Task: estimate the hybrid DFT (HSE06) result for tetragonal Zr₄Au₃In (P4/mmm, #123).
Answer: lowest q = 0 optical phonon frequency ν_opt (minus sign if imaginary) 59.06 cm⁻¹

Task: estimate the PET-OMat-S (machine-learned potential) result for rhombohedral NiPd (R3̄m, #166) (on the lattice of NiCu).
Answer: lowest q = 0 optical phonon frequency ν_opt (minus sign if imaginary) 91.13 cm⁻¹

Task: estimate the PET-OMAD-S (machine-learned potential) result for tetragonal CuInTe₂ (copper indium telluride) (I4̄2d, #122) (-1.5% biaxial strain in the (110) plane).
Answer: lowest q = 0 optical phonon frequency ν_opt (minus sign if imaginary) 43.81 cm⁻¹

Q: What does DFT (r2SCAN) give for tetragonal HfRhAu₂ (P4/mmm, #123)?
A: The lowest q = 0 optical phonon frequency ν_opt (minus sign if imaginary) is 72.86 cm⁻¹.

Q: What does hybrid DFT (HSE06) give for rhombohedral Li₂TlAsBr₆ (R3̄, #148)?
A: The lowest q = 0 optical phonon frequency ν_opt (minus sign if imaginary) is 25.57 cm⁻¹.

Q: What does MACE-MPA-0 (machine-learned potential) give for orthorhombic InGa₃NP₂As (Pmm2, #25) (+1.5% biaxial strain in the (001) plane)?
A: The lowest q = 0 optical phonon frequency ν_opt (minus sign if imaginary) is 71.30 cm⁻¹.

Q: What does DFT (PBEsol) give for rhombohedral Ni₃C (nickel carbide) (R3̄c, #167) (+2% biaxial strain in the (10-10) plane)?
A: The lowest q = 0 optical phonon frequency ν_opt (minus sign if imaginary) is 128.6 cm⁻¹.

Q: What does DFT (PBEsol) give for Sr2GaTaO6 (C2/m)?
A: The lowest q = 0 optical phonon frequency ν_opt (minus sign if imaginary) is 34.32 cm⁻¹.